{"formula": "hexagonal MoS₂(0001) grown on GdGaO₃(110)", "xc": "r2SCAN+rVV10 with HSE06 band edges", "remark": "4f levels left out", "valence band offset of the film with respect to the substrate [eV]": 2.13, "conduction band offset of the film with respect to the substrate [eV]": -2.24}
{"formula": "NaTmS₂(101̄4) grown on LaInO₃(100)", "xc": "r2SCAN+rVV10 with HSE06 band edges", "remark": "4f levels left out", "valence band offset of the film with respect to the substrate [eV]": 1.46, "conduction band offset of the film with respect to the substrate [eV]": 0.276}
{"formula": "hexagonal GaN(112̄0) grown on KF(100)", "xc": "r2SCAN+rVV10 with HSE06 band edges", "valence band offset of the film with respect to the substrate [eV]": 4.36, "conduction band offset of the film with respect to the substrate [eV]": -0.844}
{"formula": "SiO₂(110) [I4̄2d] grown on monoclinic HfZrO₄(001) [ferroelectric hafnia (100)]", "xc": "r2SCAN+rVV10 with HSE06 band edges", "valence band offset of the film with respect to the substrate [eV]": -1.17, "conduction band offset of the film with respect to the substrate [eV]": 0.937}